Calculated properties

formula, space group, system, theory, remark, result
rock-salt PbSe, Fm-3m, Na on Pb's site, HSE, -, "closest sodium–selenium distance, charge state -1 3.07 Å; magnitude of the Na displacement from its lattice site for defect charge -1 0.00 Å"
rhombohedral bismuth selenide, R-3m, sodium interstitial, HSE, -, "closest sodium–selenium distance, charge state +1 2.85 Å"
antimonselite (antimony selenide), -, sodium interstitial, DD-RSH-CAM, this charge state isn't settled, "closest sodium–selenium distance, charge state -1 2.73 Å"